Computed values

According to N12-SX, the (001) surface plane of cadmium metagermanate (C2/c) (film thickness 7.9 Å) has an ionization potential of 7.53 eV.